DFT results

rev-vdW-DF2 gives SiH2F* → SiHF* + H* on the Si-terminated Mo5Si3(110) surface (remark: not checked against measurements) a ΔE of reaction with adsorbates at infinite separation of -0.02 eV.